Calculated properties

According to rMS-RPBEl, monoclinic TaV₅N₁₀ (Cm, monoclinic) (remark: doubtful: it includes the strain energy of another functional's geometry) has an energy of mixing from Ta3N5 and V3N5 in the Cmcm structure of 25.53 meV/atom.
At the DFT-LDA level, the Te_S (q = 0) defect in orthorhombic Cd₄SSe₂Te (Amm2, orthorhombic) (supercell size: 32 atoms, reference: pure elements) (remark: doubtful: it includes the strain energy of another functional's geometry) shows a formation energy of 0.23 eV.
At the PBEsol+SOC level, a (0001) slab of hexagonal Pt₂Cu (P6₃/mmc, hexagonal) (19.7 Å thick film) shows a work function of 5.78 eV.
According to GGA-PBEsol, Si substituting for Zn in ZnTe (F-43m) (1 in 16) has a substitution energy of 2.46 eV.
At the GGA-PBEsol level, the Clᵢ (q = 0) defect in trigonal CsCdVCl₆ (P312, trigonal) (supercell size: 27 atoms, reference: pure elements) shows a formation energy of -0.37 eV.
At the MACE-MPA-0 (machine-learned potential) level, tetragonal Nb₄VGa₃ (I4/mcm, tetragonal) shows a shear modulus (Hill average) of 81.29 GPa, a Young's modulus (Hill average) of 210.5 GPa, an elastic constant C11 of 291.6 GPa, an elastic constant C12 of 122.7 GPa, an elastic constant C13 of 104.1 GPa and an elastic constant C33 of 292.8 GPa.
According to EAM (force field), trigonal TaW₄Mo (P3̄m1, trigonal) has a shear modulus (Hill average) of 132.7 GPa, a Young's modulus (Hill average) of 343.3 GPa, an elastic constant C11 of 458.0 GPa, an elastic constant C12 of 191.2 GPa, an elastic constant C13 of 184.6 GPa and an elastic constant C33 of 458.8 GPa.
At the WC level, the V_Sn (q = 0) defect in monoclinic PbSnSeTe (P2/m, monoclinic) (supercell size: 32 atoms, reference: pure elements) (remark: doubtful: it includes the strain energy of another functional's geometry) shows a formation energy of 1.60 eV.